Calculated properties

Co1 Rh2 W1 [Ama2], neutral Co-on-W antisite defect (Co_W), cell size N_atoms = 32; DFT-PBEsol; DOS within ~0.4 eV of EF 0.830 states/eV per atom; spin polarization near the Fermi level -4.61 %; highest spin magnetic moment among all atomic sites 2.006 Bohr magnetons
Ga1 Rh1 Ta4 [I422]; r2SCAN+rVV10; DOS within ~0.4 eV of EF 0.832 states/eV per atom
Fe1 O6 Sb2 [P42/mnm], neutral Fe vacancy (V_Fe), supercell size: 36 atoms, reference: pure elements; optPBE-vdW (remark: doubtful: it includes the strain energy of another functional's geometry); ΔEf 3.04 eV
Ag2 Cu5 Ni1 Ru4 [Cm]; DFT-PBEsol; mass density 10.56 g/cm³; mean nearest-neighbor separation 2.510 angstrom; lattice parameter along the a axis 5.035 angstrom; unit cell dimension b 8.810 angstrom; lattice constant c 7.179 angstrom; interaxial angle β in the conventional cell 100.2 °
As4 Ca3 Zn2(010) surface [C2/m], t_film = 6.2 Å; DFT (r2SCAN); DOS within ~0.2 eV of EF 0.283 states/eV per atom
Al5 Cu3 Ir2 [C2/m], Ag-on-Cu substitution (Ag_Cu) (10-fold site), 1-in-12 replacement; PET-OMAD-S (machine-learned potential); energy of substitution 0.47 eV
As2 Ba1 Mg2 O8 [R-3], neutral Ba vacancy (V_Ba), cell size N_atoms = 52; DFT (r2SCAN); total spin magnetic moment of the cell 2 Bohr magnetons; highest spin magnetic moment among all atomic sites 0.199 Bohr magnetons
Co4 Ga1 In2 Ru1 [I4mm]; DFT-PBEsol; heat of formation 0.09 eV per atom
K2Al2SeSTe2 [C2]; PBEsol+D3(BJ) (remark: doubtful: it relaxed to a cell whose proportions differ from the given one's by over 8%); heat of formation -0.98 eV per atom
Ni2 P2 U1 [I4/mmm]; DFT-PBEsol; DOS within ~0.4 eV of EF 1.326 states/eV per atom; spin polarization near the Fermi level 40.21 %; highest spin magnetic moment among all atomic sites 1.342 Bohr magnetons
Al1 Hg2 K1 S4(001) surface [I222], t_film = 12.7 Å; r2SCAN+D3(BJ)-ATM; calculated min. direct gap 2.115 eV
ordered TlOCl0.5Br0.5 [Pmm2]; MS1; direction-averaged hole mass mh (harmonic mean) 1.948 m_e
As1 Ca2 Cd1 Sb1 [Cmc21]; DFT-PBEsol; 50th-percentile optical transition energy 2.961 eV
Ga2 Ni2 Sr1(100) surface [P4/nmm], t_film = 8.4 Å; hybrid DFT (HSE06); DOS within ~0.2 eV of EF 0.411 states/eV per atom
ordered Cd0.25Zn0.75Te(010) surface [Cm], t_film = 8.7 Å; DFT (r2SCAN); VBM depth below vacuum 5.49 eV
Al9 Ba1 Fe2 [P6/mmm]; HISS; DOS within ~0.4 eV of EF 0.441 states/eV per atom
full-Heusler VRu2Ga(110) surface, t_film = 6.3 Å; hybrid DFT (HSE06); vacuum work function 4.62 eV
CaZrGe2O7 [C2]; MACE-MPA-0 (machine-learned potential); mean atomic volume 13.9 Å3/atom
Ag1 Ga1 Sr2 [P21/m], Na-on-Sr substitution (Na_Sr) (next to 4 Ag and 3 Ga), 1-in-16 replacement; r2SCAN+SOC; DOS within ~0.4 eV of EF 0.652 states/eV per atom
Cu2 Hg1 S2 Se2 Sn1 [Fmm2]; LAK (remark: doubtful: it includes the strain energy of another functional's geometry); mixing energy relative to Cu2HgSnSe4 and Cu2HgSnS4 in the I-42m structure 6.489 meV per atom
Sr2CdAsSb [Cmc21], Si substituting for Sb, 1 in 6; hybrid DFT (HSE06); calculated width of the largest electronic gap close to EF 0.659 eV; calculated gap between the highest occupied and lowest unoccupied levels 0.000 eV
Ag1 Br1 Cl1, neutral Cl vacancy (V_Cl) in a sheet, cell size N_atoms = 36; HSEsol (remark: doubtful: the run may have ended in a false, metastable or unconverged electronic or spin state); vacuum work function 6.92 eV
Nb2 Ru5 Ta1(100) surface [Pbam], t_film = 10.8 Å; HISS (remark: doubtful: it includes the strain energy of another functional's geometry); surface formation energy 3.37 J/m2
Pd12 Sc3 Sn1 [P4/mmm], neutral Sc vacancy (V_Sc) (site 2 of 2), cell size N_atoms = 32; DFT (r2SCAN); DOS within ~0.4 eV of EF 0.675 states/eV per atom
MgLa3O [Pm-3m], neutral Mg-on-La antisite, 40-atom cell; hybrid DFT (HSE06); DOS within ~0.4 eV of EF 0.681 states/eV per atom
Co2 In1 Pb1 Sn2 [Cmmm]; DFT (r2SCAN); mean atomic volume 18.7 Å3/atom
Au5SiSb [P4/mmm], neutral Si interstitial, 28-atom cell; DFT-PBEsol; DOS within ~0.4 eV of EF 0.297 states/eV per atom
half-Heusler ZrIrAs [F-43m]; LAK; calculated width of the largest electronic gap close to EF 0.857 eV; calculated gap between the highest occupied and lowest unoccupied levels 0.857 eV
Ag1 F1 Ra1 S1(100) surface [P4/nmm], t_film = 6.4 Å; TASK; VBM depth below vacuum 3.50 eV
Hf1 Nb1 Rh6 [P4/mmm], neutral Rh vacancy (V_Rh) (site 2 of 2), supercell size: 32 atoms, reference: pure elements; DFT-PBEsol; ΔEf 2.88 eV
Ba1 Cs2 I4(100) surface [C2/m], t_film = 13.4 Å; DFT-PBEsol; VBM depth below vacuum 5.54 eV
O9 Sc1 Sr3 Ta2 [P-3m1], Ba-on-Sr substitution (Ba_Sr) (site 2 of 2), 1-in-6 replacement; DFT (r2SCAN); lattice parameter along the a axis 5.734 angstrom; lattice constant c 7.022 angstrom; mean distance between the dopant and its 12 nearest neighbours 2.891 angstrom; volumetric strain based on volume per atom 0.875 %